Simulation summary

1. trigonal Zr3NbGa2C2 in P-3m1, no. 164: OFR2 (remark: doubtful: it includes the strain energy of another functional's geometry) formation energy -0.8 eV per atom
2. tetragonal LuNb2Al4 in I4/mmm, no. 139, +1% (001) biaxial strain: PBEsol density of states within about 0.2 eV of the Fermi level 0.516 states/eV per atom, energy relative to the unstrained cell 2.944 meV/atom, mean in-plane stress, positive in tension 2.385 GPa
3. orthorhombic MoO3 in Cmcm, no. 63, +1.6% (100) biaxial strain: r2SCAN+rVV10 energy relative to the unstrained cell 3.439 meV/atom, mean in-plane stress, positive in tension 3.198 GPa
4. Hg2SnSiAs4 in Fmm2: PBEsol density of states within about 0.4 eV of the Fermi level 0.188 states/eV per atom, energy relative to the I-4 order 37.43 meV/atom
5. WAs in Cmcm, +1.5% biaxial strain in the (001) plane: PBEsol volume 16 Å³ per atom
6. tetragonal K2PbF2I4 in I4/mmm, no. 139: LDA (remark: doubtful: it includes the strain energy of another functional's geometry) formation energy -1.6 eV per atom
7. tetragonal YLu2Au3 in P4/mmm, no. 123: PET-OMAD-S (machine-learned potential) lowest optical phonon at the zone centre (negative if imaginary) 43.73 cm⁻¹
8. TaMo4S6Se4 in P3m1: rev-vdW-DF2 formation energy -0.7 eV per atom
9. Nb4Fe2NiPtSn4 in I-4: LDA theoretical smallest direct gap 0.809 eV
10. tetragonal HfZrPt12In2 in I4/mmm, no. 139, +1.5% (110) biaxial strain: r²SCAN density of states within about 0.4 eV of the Fermi level 0.476 states/eV per atom, energy relative to the unstrained cell 5.824 meV/atom, mean in-plane stress, positive in tension 3.657 GPa
11. monoclinic AuBi3O6 in P2/m, no. 10: TM volume 15 Å³ per atom
12. ScCrO4 in I41/amd, no spin: LDA (remark: doubtful: it includes the strain energy of another functional's geometry) energy relative to the ferromagnetic start 98.36 meV per Cr atom